Simulation summary

Crystal & Symmetry & System & Theory & Calculated direct gap Eg,dir [eV] \\
\hline
CaO4Cl2 & Ccce & sheet, 2 layers & r2SCAN+D3(BJ) & 3.116 \\
(001) CsBeF3 surface & P212121 & 12.9 Å thick film & HISS & 9.266 \\
(100) In3N2P surface & Imm2 & 5.6 Å thick film & HISS & 1.975 \\
(001) InGaAl2O6 surface & C2/c & 7.8 Å thick film & PBEsol & 1.464 \\